Simulation summary

4H-ZnS(11-20) (d_slab = 9.6 Å) was studied in DFT (PBE), where its E_vac − E_CBM equals 3.67 eV. When ZnS (phase not stated) is measured, the electron affinity is 3.9 eV (300 K). Within HSE06@PBE, the (001) surface of CsBaI3 (Pnma) (10.1 Å film) is found to have an E_vac − E_CBM of 1.51 eV. GeSiN2O(010) (Cm) (d_slab = 9.0 Å) was studied in PBE+D3, where its E_vac − E_CBM equals 4.69 eV. wurtzite AlAs(10-10) (d_slab = 13.9 Å) was studied in rev-vdW-DF2, where its E_vac − E_CBM equals 3.96 eV. Experiment gives AlAs (F-43m) an electron affinity of 3.5 eV (300 K). Within HSE06@PBE, wurtzite BeO(10-10) (P6_3mc) (d_slab = 4.7 Å) is found to have an E_vac − E_CBM of 1.19 eV. Measurements on BeO (P63mc) find an electron affinity of 1.5 eV. Within rev-vdW-DF2, a sheet of Sn2Ge2Se3Te (Pm) (2 layers) (remark: doubtful) is found to have an E_vac − E_CBM of 3.97 eV. Within DFT (LDA), a sheet of SnHfO3 (R-3) (1 layer) is found to have an E_vac − E_CBM of 2.14 eV. Within HSE06@PBE, wurtzite CdS(10-10) (P6_3mc) (d_slab = 10.7 Å) is found to have an E_vac − E_CBM of 4.27 eV. When CdS (P63mc) is measured, the electron affinity is 4.5 eV (n-type). The (010) surface of Cd5HgSe3Te3 (Cm) (6.7 Å film) was studied in DFT (r2SCAN), where its E_vac − E_CBM equals 3.92 eV. Within DFT (PBE), chalcopyrite CuGaSe2(110) (d_slab = 6.0 Å) is found to have an E_vac − E_CBM of 4.56 eV. When CuGaSe2 (I-42d) is measured, the electron affinity is 4 eV. Within DFT (PBEsol), the (001) surface of ZrS2 (P21/c) (6.2 Å film) is found to have an E_vac − E_CBM of 5.21 eV. Within DFT (LDA), the (11-20) surface of Cd2SSe (R-3m) (4.0 Å film) is found to have an E_vac − E_CBM of 4.61 eV. Ge2N2O(110) (Imm2) (d_slab = 5.9 Å) was studied in hybrid DFT (HSE06), where its E_vac − E_CBM equals 4.67 eV. Within optB88-vdW, a nanosheet of ZrSnS4 (P2/m) (2-layer slab) is found to have an E_vac − E_CBM of 6.56 eV. Within HSE06@PBE, a (100)-oriented surface of stishovite (SiO2) (d_slab = 6.4 Å) is found to have an E_vac − E_CBM of 3.62 eV. Experiment gives SiO2 (phase not stated) an electron affinity of 0.9 eV. Within RPBE, wolframite-type ScTaO4(001) (P2/c) (d_slab = 5.1 Å) is found to have an E_vac − E_CBM of 3.56 eV.